Computed values

Formula  Space group  System  Functional  Remark  Result
yttrium(III) telluride (Y$_2$Te$_3$)  Fddd  temperature: 300  r²SCAN+rVV10  -  phonon thermal conductivity κ$_{ph}$ in the direction where it is highest, from the Boltzmann equation with r2SCAN at room temperature 3.11 W m-1 K-1; mean κ$_{lat}$ at room temperature with no phonon–isotope scattering (r2SCAN phonon BTE) 2.92 W m-1 K-1; 4ph scattering rate Γ$_{4ph}$ normalised by the total rate for heat-carrying modes at room temperature (BTE with r2SCAN force constants) 5.4 %; Λ at κ$_{cum}$/κ$_L$ = 0.5 (r2SCAN phonon BTE, 300 K) 73.5 nm; aa component of the lattice thermal conductivity tensor at room temperature (BTE with r2SCAN force constants) 2.81 W m-1 K-1; lattice thermal conductivity along the b axis at room temperature (BTE, r2SCAN) 3.11 W m-1 K-1
Ge$_2$Te$_3$  P$\bar{3}$1m  temperature: 300  r²SCAN+rVV10  without scattering by electrons  phonon thermal conductivity κ$_{ph}$ in the direction where it is highest, from the Boltzmann equation with r2SCAN at room temperature 2.40 W m-1 K-1; aa component of the lattice thermal conductivity tensor at room temperature (BTE with r2SCAN force constants) 2.40 W m-1 K-1; lattice thermal conductivity along the b axis at room temperature (BTE, r2SCAN) 2.40 W m-1 K-1; c-axis κ$_{lat}$ at room temperature from first-principles Boltzmann transport (r²SCAN) 0.95 W m-1 K-1